First-principles data

TaGeSi (Fdd2) by PBEsol => formation enthalpy -0.38 eV/atom